Computed values

Compound; Case; Method; Remark; Result
aqueous cleavage of the Ti-N bond of Ti(OH)3-NHTi(OH)3 (a cluster model of the oxidised surface of a nitride of Ti) by HF2⁻ with NH4⁺; 3 additional explicit water molecules, 1 M preassociated etchant, incoming ligand binds to the metal first; ωB97M-V/SMD//B3LYP-D4; "this method missed its lab check; no saddle was found, so a constrained structure stands in for it; includes the metal's uptake of water; the metal may hold too few waters; forms with a further bridge, which can be much lower, were left out"; Gibbs energy ΔG of the Ti–N bond-breaking transition state TS3 at 25 °C referenced to infinitely separated reactants -64.1 kJ/mol
the aqueous cleavage of the Si-H bond of Si(OSiH3)(SiH3)2-H (a cluster model of silicon's native oxide) by OH⁻ with N(CH3)4⁺; 3 further explicit waters, etchant at 1 mol/L, its parts already together, associative path; r²SCAN-D4/SMD//B3LYP-D4; "this method missed its lab check; in ωB97M-V/SMD it lies below a neighboring minimum, so is no barrier from that side"; Gibbs free energy change at 25 °C from the isolated reactants to the third transition state (transfer of hydrogen) 7.3 kJ/mol